DFT results

Calculations on a silicon interstitial defect in α-aluminium oxide with r²SCAN (remark: the spin is unsure; a lower state may be missing) yield a μ_Si in the PAW sphere at defect charge state q = +3 of 0.29 μB. Calculations on tungsten-site silicon in tungstic oxide (P21/c) with r²SCAN (remark: this charge state isn't settled) yield a μ_Si in the PAW sphere at defect charge state q = +1 of -0.01 μB.